First-principles data

When the etch step *In + *OH + HF(g) → *In-F + H2O(g) (HF turning OH into H2O; once the site has reacted with 1 HF) on pristine bixbyite In2O3(111) (1.78 nm² surface cell) is calculated with r2SCAN+rVV10, the product In-F bond length (new bond) is 2.30 Å.
We ran DFT-PBEsol on the band of the symmetric Co-O stretch of O bonded to three Co (one mode per cell) at the reacting site after the step MoO2Cl2 → MoOCl2* + O* on bare Co(0001) surface (cell area 0.8 nm²) (remark: not checked against measurements; the product may have lower forms) and found that its per-cell infrared absorption intensity for light polarized normal to the surface is 2.2 km/mol.
When the surface reaction SiCl3OH(a) → SiCl3(a) + OH(a) on Si-terminated Mo3Si(110) with O preadsorbed at 11.8 atoms nm⁻² (surface cell area 1.35 nm²) is calculated with r2SCAN+rVV10//rev-vdW-DF2 (remark: the same calculation in rev-vdW-DF2 missed its lab check on clean surfaces' barriers; the surface itself rearranges; it may split as it lands; the layer has a lower arrangement that the search missed; only an estimate, as no saddle converged), the activation barrier relative to the adsorbed reactant is 1.91 eV.
When a carbon-on-indium substitution in cubic indium aluminum arsenide InAl3As4 [P-43m] (ordered compound, μi set to the pure elements) is calculated with rev-vdW-DF2 with HSE06 band edges (remark: not checked against measurements), the formation energy ΔEf with the Fermi level at the center of the bandgap is 4.10 eV and the most stable charge state with the Fermi level at midgap is 1 e.
When W on Hf's site next to interstitial H in HfZrO4 [Pc] (net spin 0 μB at charge +3 and 1 μB at charge +2) is calculated with DD-r2SCAN (remark: the pair isn't bound at some charges), the ΔQ (+3/+2) is 2.04 amu^½ Å and the max. atomic displacement, +3/+2 is 0.14 Å.
When tetragonal barium tin oxide Ba5Sn4O13 [I4/mmm] is calculated with DD-PBE0 on r2SCAN+rVV10 geometries, the calculated energy gap is 3.36 eV.
When diffusion of the S_{P}-V_{P} complex in gallium phosphide GaP (path: the lowest for long-range travel, charge -2) is calculated with DFT-r2SCAN (remark: a rival form or path lies close; not checked against measurements), the Em(ΔV/V0 = -1.5%, hydrostatic strain) is 2.988 eV, the Em(ΔV/V0 = +1.5%, hydrostatic strain) is 3.057 eV, the migration energy at +2% biaxial strain in the (001) plane for the most favorable orientation is 3.069 eV, the migration energy at -1% strain under uniaxial stress along [110], most favorable orientation is 2.955 eV and the migration energy at +1% strain under uniaxial stress along [110], most favorable orientation is 2.958 eV.
When the reaction CH3* + H* → CH4(g) (recombinative desorption) at an adatom and the nearest rest atom (Ge-CH3 and Sn-H) on Ge(111)-2×2 with adatoms, otherwise clean (1.66 nm² surface cell) is calculated with HSE06-D3(BJ)//r2SCAN+rVV10 (remark: not checked against measurements), the E_rxn to fully separated products is -0.07 eV, the ΔE_rxn (adsorbed products, before desorption) is -0.18 eV and the desorption energy of the gaseous product is 0.11 eV.